Simulation summary

| Formula | System | Method | Shortest S-Ag distance from the solute [Å] | Bader charge of the S solute [e] | Site volume of the S solute from Voronoi tessellation [Å3] |
|---|---|---|---|---|---|
| S at the Σ11 (113)[1-10] symmetric tilt grain boundary of fcc Ag | most stable site, solute coverage of 1 atom per 0.70 nm² | DFT (r2SCAN) | 2.70 | -0.70 | 17.9 |